Compound & System & Functional & Remark & Segregation energy from a substitutional site in bulk CoSi2 (negative if bound) [eV] \\
\hline
P replacing Co at the Σ11 (113)[1$\bar{1}$0] STGB in fluorite-structure CoSi$_{2}$ & solute replacing Co at 3.6 Å from the GB plane, coverage of 1 atom per 0.94 nm² & DFT (r2SCAN) & not checked against measurements & 0.41 \\
Cl substituting for Co at the coincidence interface of Si-terminated CoSi2(111) with Ru(0001) & substituting on the most open Co site, one solute atom per 0.86 nm², matched at 7:13 surface cells, rotated by 5.2°, Ru strained by 2% and 2% & DFT (r2SCAN) & not checked against measurements; an idealized interface, with no sites tried inside the Ru & -1.00 \\